Q: What does HISS give for interstitial H in amorphous In-Sc oxide (In:Sc = 5:1) (mean over sites) (remark: a learned potential made the glass; not checked against measurements; in r2SCAN it would probably ionise first at some sites)?
A: The smallest activation energy for an elementary H jump between metal cations, charge state -1 is 0.81 eV.

Q: What does HSE06 on r²SCAN geometries give for an O atom (bonded to 1 In and 2 Ga; 2.79 Å from the defect) at interstitial H (charge -1; as H on metal; nearest metals Ga at 1.5 Å, Ga at 2.6 Å, Ga at 2.9 Å, In at 2.9 Å and Ga at 3.0 Å) in non-crystalline In-Ga oxide of metal composition In:Ga = 1:1 (remark: such values missed their lab check; a learned potential made the glass; usually not the lowest form at this charge; includes a lasting rearrangement of the glass)?
A: The electric quadrupole coupling constant C_Q of the O-17 nucleus is 5.96 MHz.

Task: estimate the r²SCAN+rVV10 result for the etch step (*N)(*O)2Si(OH) + H2O(g) → (*N)(*O)Si(OH)2 + *OH (H2O breaking the Si-O back bond) on a-Si₂N₂O (1.7 NH₂ nm⁻², 3.4 OH nm⁻², 3.4 NH nm⁻²) (at the Si that starts bonded to O at 1.62, O at 1.63, O at 1.63 and N at 1.71 Å, whose 1.63 Å bond breaks, 1.18 nm² cell) (remark: one patch of a glass that a learned potential made; one site of one small amorphous model; the surface is metastable, as it has a lower form).
Answer: ZPE correction to Ea (adsorbed state → TS) -0.11 eV, ZPE correction to the transition-state energy relative to the separated reactants 0.03 eV and vibrational zero-point correction to ΔE_ads of the unreacted molecule 0.14 eV

Q: What does HSE06 on r²SCAN geometries give for the metal atom (of those within 4 Å) whose 1s level changes most at an O vacancy (charge +2) in amorphous phase of In-Ga-Zn-O with 2:1:2 cation stoichiometry (remark: such values missed their lab check; a learned potential made the glass; some sites include a lasting rearrangement of the glass)?
A: The zinc-67 quadrupolar coupling magnitude C_Q averaged across 12 sites where the atom is zinc is 29.9 MHz, the unsigned ⁶⁷Zn QCC (C_Q), min. over 12 Zn sites is 18.4 MHz, the greatest magnitude of C_Q = e²qQ/h for ⁶⁷Zn among 12 sites where the species is Zn is 53.2 MHz, the 1σ spread in the magnitude of C_Q(⁶⁷Zn) across 12 Zn sites is 13.5 MHz, the size of the quadrupole coupling C_Q of ⁶⁷Zn, mean over the 3 sites where it's bonded to 3 O is 51.4 MHz and the size of the quadrupole coupling C_Q of ⁶⁷Zn, mean over the 9 sites where it's bonded to 4 O is 22.8 MHz.

Task: estimate the DD-PBE0 on HSE06 geometries result for Ga on Si's site next to Zr on Si's site in alpha-quartz SiO2 in P3221 (charge 0, spin 1/2, about C1 symmetry, nucleus: O with 1 Si at 1.61 Å and 1 Ga at 1.80 Å, 2.46 Å from the atom with the most spin) (remark: HSE06, which gave the structure, may spread the hole too far).
Answer: ¹⁷O isotropic hyperfine coupling constant -28.3 MHz, uniaxial hyperfine constant b of the oxygen-17 nucleus (A∥ = a + 2b) -17.0 MHz, ¹⁷O quadrupole coupling constant -4.21 MHz and Voronoi spin population of the atom 0.090 electrons

Q: What does DD-PBE0 on HSE06 geometries give for beryllium substituting for zirconium in monoclinic zirconia in No. 14 (charge -1, spin 1/2, about C1 symmetry, nucleus: O with 3 Zr at 2.06 to 2.12 Å, 2.86 Å from the atom with the most spin) (remark: this charge is never the stable one)?
A: The ¹⁷O isotropic hyperfine coupling constant is -3.82 MHz, the uniaxial hyperfine constant b of the oxygen-17 nucleus (A∥ = a + 2b) is -2.37 MHz, the ¹⁷O quadrupole coupling constant is -0.83 MHz and the Voronoi spin population of the atom is 0.011 electrons.

Q: What does rev-vdW-DF2 give for the reaction MoO2Br2* + Si* → MoO2Br* + SiBr* on Si-terminated Mo5Si3(110)?
A: The length of the breaking Mo-Br bond in the transition state is 3.03 Å, the bromine-silicon distance in the activated complex (bond being formed) is 2.58 Å, the absolute value of the transition-state imaginary frequency, frozen slab is 75 cm⁻¹, the net atomic Bader charges summed over the adsorbate in the transition state is -1.93 e and the ZPE correction to the forward barrier is -0.02 eV.

Q: What does HSE06+D3(BJ) give for interstitial H near the interface of amorphous HfO2 on monolayer WS2 (0.4 Å into the monolayer WS2 from interface 1, bonded to 1 O at charge +1, bonded to 1 Hf at charge -1) (remark: one site in one model; one charge is only metastable; this method missed its lab check)?
A: The (+1/0) charge transition level above the VBM of monolayer WS₂ is 3.97 eV, the (+1/0) charge transition level relative to the monolayer WS₂ CBM, measured downward is -1.90 eV, the thermodynamic charge-state transition energy (+1/0) measured from the valence band top of amorphous HfO₂ is 5.22 eV and the separation between the amorphous HfO₂ conduction-band edge and the +1/0 trap level, EC − Et is 0.33 eV.

Task: estimate the r2SCAN meta-GGA result for an NbOI2-type monolayer of NbOBr2 (at -1% biaxial strain, in a form with no polar shift, on the polar form's lattice) (remark: not checked against measurements).
Answer: ΔE relative to the polar phase 13.04 meV per 8-atom cell

Task: estimate the ωB97M-V/SMD//B3LYP-D4 result for the acid hydrolysis of the P-O bond in PH(O)(OCH₂CH₃)-OCH₂CH₃ by aqueous H₃O⁺ (3 further explicit waters, etchant at 1 mol/L, associative path) (remark: this method missed its lab check; probably too high, as the hydronium must stay beside the bond).
Answer: electronic part (gas phase) of the Gibbs activation barrier at 25 °C -34.9 kJ mol⁻¹, continuum solvation contribution to the Gibbs energy of activation at 25 °C 78.1 kJ mol⁻¹, ΔZPE‡ at 25 °C 13.5 kJ mol⁻¹, ΔH_therm contribution to ΔG‡(25 °C) -3.7 kJ mol⁻¹ and entropy correction (-TΔS) to the Gibbs activation energy at 25 °C 63.1 kJ mol⁻¹

Task: estimate the r²SCAN+rVV10 result for the reaction SiH3(g) + H* → SiH4(g) (abstraction by a radical) at a surface Si atom on 3C-SiC(001)-2×1:H (1.52 nm² cell).
Answer: zero-point vibrational energy (ZPVE) correction to the barrier height, measured from the adsorbed state -0.11 eV, zero-point energy correction to the transition-state energy relative to the separated reactants -0.06 eV, zero-point vibrational contribution to ΔE_ads in the pre-reaction state 0.05 eV and zero-point vibrational contribution to the energy of reaction, from isolated reactants to isolated products 0.04 eV

Q: What does DFT (PBEsol) give for In-doped layered hexagonal GaN (16.7% of cation sites, layers held flat) (clamped to the wurtzite phase's (0001) plane at 0% biaxial strain, one quasi-random Ga40In8N48 cell) (remark: not checked against measurements)?
A: The lattice parameter a is 3.241 Å and the lattice parameter c is 5.205 Å.

Task: estimate the RPBE ΔSCF on r²SCAN+rVV10 geometries result for a C atom (bonded to 3 H and N; one of 2 alike) of intact adsorbed SiH3(NMe2) on pristine TiN (100) facet (coverage 0.86 per nm²) (remark: its lab check passed, but had no case like this; the hole is probably overscreened in this small cell).
Answer: C 1s BE (vs. EF, one-point calibration to experiment) 286.61 eV

Q: What does rev-vdW-DF2 give for Rh(acac)(CO)₂ coadsorbed with preadsorbed O (7.9 per nm²) on Rh(211) (1.78 nm² cell, acac: acetylacetonate) (remark: this method missed its lab check on clean surfaces; the surface itself rearranges)?
A: The energy of adsorption (negative = exothermic) is -1.56 eV.

Q: What does r2SCAN meta-GGA give for an O atom (bonded to 2 In and 1 Ga; to 3 In and 1 Ga without the defect; 3.08 Å from the defect) at an O vacancy with one H 2.3 Å away (charge -1; as H on metal; the missing O was bonded to 4 In; the metals nearest to the vacant site are Ga at 1.6 Å, In at 2.2 Å, In at 2.3 Å, In at 2.6 Å and In at 3.7 Å) in amorphous In-Ga oxide (In:Ga = 3:1) (remark: not checked against measurements; a learned potential made the glass; it may ionize in a larger cell; metals trap two of the electrons, and in HSE06 such forms are almost never as stable as charge +1; without the cell's charged background, about 0.2 eV higher per unit of positive charge; with the core hole its sign may differ)?
A: The O 1s binding energy shift in the initial-state approximation, relative to the O mean in the pristine film is -0.42 eV and the O 1s binding energy shift without final-state effects, relative to the same atom in the absence of the defect is -0.15 eV.

Q: What does B2GP-PLYP-D3(BJ)//ωB97X-D3(BJ) give for the gas-phase dissociative electron attachment e⁻ + TaCl3(OiPr)2 → TaCl3(OiPr)⁻ + OiPr (remark: not checked against measurements)?
A: The thermodynamic threshold (T = 0 K) is 3.14 eV.